Crystal  System  Method  Calculated band gap [eV]
perovskite-type CMn₄  +2.4% uniaxial strain along [001]  PBEsol+DMFT  0.00